## RuAl [Pm-3m], interstitial O paired with Mn substituting for Al, CsCl type structure, 108-site supercell, 1.95 Å apart, sharing no host neighbours, O beside 1 Al
r2SCAN results
relaxation volume difference ΔΩ$_{rel}$ (pair minus sum of isolated defects): 0.8 Å3
largest shift in position of any host atom: 0.45 Å
QTAIM atomic charge q(Mn): 0.76 e
shortest manganese-ruthenium distance: 2.47 Å
distance of the manganese atom from its nominal lattice position: 0.26 Å
QTAIM atomic charge q(O): -1.28 e